compound; symmetry; theory; result
luberoite (Pt5Se4); -; r2SCAN; bulk modulus 144 GPa
La4ScMg; P4/mmm; r2SCAN; "states at the Fermi level per eV per atom of its element (La 5d) 0.87; states at the Fermi level per eV per atom of its element (La 4f) 0.095; states at the Fermi level per eV per atom of its element (Sc 3d) 0.91"
Ti2GaN; R-3m, rhombohedral; r2SCAN; "nearest neighbours (Ti–N) 2.08 Å; nearest neighbours (Ti–Ga) 2.78 Å"
Hf3Pd4As4; Pm; HSE06; theoretical band gap 0.00 eV
Pd4AuHgAs; P4/mmm, tetragonal; r2SCAN; "interband ε2 (3 eV) 11; interband ε2 (5 eV) 5.6"
Na2CuPdBr6; P21/c, monoclinic; r2SCAN+U+rVV10; volume 24.1 Å³ per atom
FrMoCl6; C2/c, monoclinic; r2SCAN+U+rVV10; "other spins edge below the valence band top 0.67 eV; other spins edge above the conduction band bottom 0.74 eV"
ScTiAu4Ga2; P4/mmm; r2SCAN; volume 17.1 Å³ per atom